Calculated properties

Task: estimate the transition-state theory on rev-vdW-DF2//r2SCAN+rVV10 result for the reaction O-H* + AsH3 → O-AsH2* + H2 on SiOCH, modeled as methylated amorphous SiO2 with 2.8 Si-CH3 and 1.4 OH per nm² (supercell area 1.45 nm², p_gas = 10 Pa) (remark: not checked against measurements; one patch of a glass that a learned potential made; the slab may have a lower form).
Answer: log10 of the desorption rate constant of the gaseous product in s⁻¹ at 250 °C 12.5